cubic Y₂O₃, calcium on the yttrium site paired with an yttrium vacancy defect by HSE06 hybrid DFT (remark: the host may rearrange around Ca_Y–v_Y(+1); another spin is within 0.1 eV) -> μ_spin(q = +1) 3 μB
4H-SiC, gallium on the silicon site paired with a silicon-on-carbon antisite by HSE06 hybrid DFT (remark: Ga_Si–Si_C(+1) can rearrange into a lower defect; Ga_Si–Si_C can rearrange into a lower defect) -> (+1/0) thermodynamic transition level above the valence band edge 0.62 eV, donor ionization energy (+1/0) 2.52 eV
Y(NO₃)₃ (P2₁/c, No. 14) by r2SCAN+rVV10 -> exfoliation energy (E_exf) 15.2 meV Å⁻², E_exfoliation 17 meV atom⁻¹, single-layer ionisation potential 8.62 eV, monolayer electron affinity 4.69 eV, layer thickness d (between outermost atomic centres) 9.58 angstrom
HgIn4Te2Se (P2/m), (001) surface, ending in half a plane of HgTe over 2 In by r2SCAN+rVV10 -> workfunction 4.32 eV